When neutral antisite In on the Al sublattice in rhombohedral Ag6InAl in #148 (32-atom simulation cell) is calculated with r2SCAN, the mean outward shift of the defect site's first shell of neighbours is 0.134 Å and the largest shift of a host atom is 0.171 Å. When a (0 1 0) slab of orthorhombic Sc3Ir2Co in #65 (6.7 Å slab) is calculated with r2SCAN, the mean distance to the nearest neighbour is 2.711 Å, the distance between the film's outermost nuclei is 4.595 Å and the shortest distance between two atoms is 2.666 Å. When the (11-20) surface of La2RuAlO6 in R-3 (8.3 Å film) is calculated with PBEsol, the work function is 4.28 eV. We ran HSE12 on a (0 0 1) slab of tetragonal BaIr4Ge6 in #121 (4.5 Å slab) (remark: doubtful: it includes the strain energy of another functional's geometry) and found that its surface energy is 1.39 J/m². We ran HSE06 on a neutral Mg vacancy defect (next to 1 In, 7 Mg and 5 Zn) in monoclinic Mg3ZnIn in #12 (30-atom cell, μi = μi(pure element)) (remark: doubtful: it includes the strain energy of another functional's geometry) and found that its formation energy is 0.56 eV. When a neutral Pt vacancy defect (next to 4 Ga and 8 Pt) in tetragonal TaPt6Ga in #123 (32-atom simulation cell) is calculated with HSE06, the density of states within about 0.4 eV of the Fermi level is 0.184 states/eV per atom. We ran r2SCAN on the (010) surface of In2TeMoO8 in Cmmm (10.4 Å film) and found that its ionization energy is 5.46 eV. When rhombohedral V3RuTe6 in #148 is calculated with PBEsol (remark: not the ground state), the elastic constant C44 is 42.64 GPa, the highest zone-centre vibration of the computed cell is 222.2 cm⁻¹ and the largest spin moment on one atom is 1.750 μB.